First-principles data

Vacancy-mediated Zn diffusion in HfC [Fm-3m] (replacing hafnium, with a hafnium-site vacancy as its partner) was studied in RPBE on r2SCAN geometries (remark: not checked against measurements), where its solute–vacancy binding enthalpy at 0 K (positive when the pair is bound) equals 2.53 eV.